At the DFT (PBEsol) level, Zr3Ti3Sn2Si (space group P-62m) shows a density of states within about 0.2 eV of the Fermi energy of 0.539 states/eV per atom, a G_VRH of 69.79 GPa, a Hill-averaged Young's modulus of 176.6 GPa, an elastic stiffness constant C11 of 218.4 GPa, an elastic stiffness constant C12 of 74.76 GPa and an elastic stiffness constant C13 of 95.79 GPa.